barium monoferrite (BaFe2S4) (space group I4/m), -1% uniaxial strain along [100] by GGA-PBE → theoretical electronic band gap 0.52 eV
InAl2Sb2As (space group P3m1) by PET-OMat-S (machine-learned potential) → softest optical mode frequency at q = 0 (negative if unstable) 42.14 cm-1
MnCoNi2 (space group Pmmm), -1% uniaxial strain along [001] by MEAM (force field) → average volume per atom 11.3 Å^3/atom
ordered Ga0.8Al0.2As (space group I-4m2) by LDA → average volume per atom 22.2 Å^3/atom